First-principles data

r²SCAN+SOC gives CsScP2Se3S4 (space group C2) a r2SCAN gap with the coupling of 1.99 eV.

DFT-r2SCAN gives the Y-Mg-In compound Y3MgIn2 (space group P4/mmm) a width of hyperbolic range of 0.00 eV and a mean interband ε2 from 800 to 2500 nm of 26.

r²SCAN shifted to the HSE06 gap gives CuAsO4 (space group I4_1md) a computed onset above band gap of 0.21 eV, an onset of direct absorption at 10 per μm of 2.05 eV and an efficiency of an ideal solar cell 0.5 μm thick by direct absorption of 19.3 %.

GW (G0W0 from r²SCAN) predicts that ScGa7N8 (scandium gallium nitride) (space group Cm) has a computed band gap of 3.57 eV.

DFT-HSE06 predicts that C15H17N3O4 (space group P-1) has a computed band gap of 3.52 eV.

DFT-r2SCAN gives the Ta-W-Zn compound Ta5W4Zn (space group P4/mmm) a unscreened plasma energy of free electrons of 4.98 eV, a least unscreened plasma energy over polarisations of 2.83 eV, a lowest plasmon of 23.04 eV, a plasmonic quality −ε1/ε2 at 633 nm of 0.01, a sunlight absorbed by an opaque piece of 39 % and a daylight through a 10 nm film of 20 %.

DFT-r2SCAN predicts that the Ta-W-Mo compound TaW4Mo3 (space group Pmmm) has an absorption of a small sphere in water (400 to 700 nm) of 10 μm²/μm³ and an absorption of a small sphere in water (700 to 1350 nm) of 4.3 μm²/μm³.

DFT-r2SCAN gives the Zr-Pd-Cu compound ZrPd2Cu (space group Pmmn) a resistivity times mean free path along worst axis of 22.4 ×10⁻¹⁶ Ω m².